Calculated properties

r²SCAN on HSE06 geometries gives the S–Ti complex (SO–TiHf) in m-hafnium oxide (charge +1, spin 1/2, on the O site with 3 Hf at a mean 2.08 Å, about C1 symmetry, nucleus: O with 3 Hf at 2.07 to 2.13 Å, 3.05 Å from the atom with the most spin) (remark: this charge is never the stable one; in a test radical the isotropic part was over 25% off the all-electron value) an isotropic ¹⁷O HFCC of -7.74 MHz and a uniaxial hyperfine constant b of the oxygen-17 nucleus (A∥ = a + 2b) of -4.17 MHz.

DD-PBE0 on HSE06 geometries gives Tc on Al's site in alpha-Al2O3 (space group R-3c) (charge +3, spin 1/2, about C1 symmetry, nucleus: O with 1 Tc at 1.84 Å and 3 Al at 1.93 to 2.16 Å, 1.84 Å from the atom with the most spin) an isotropic ¹⁷O HFCC of -4.30 MHz, a uniaxial hyperfine constant b of the oxygen-17 nucleus (A∥ = a + 2b) of -15.7 MHz, a ¹⁷O NQCC of -3.01 MHz and a net spin within the atom's Voronoi cell of 0.063 electrons.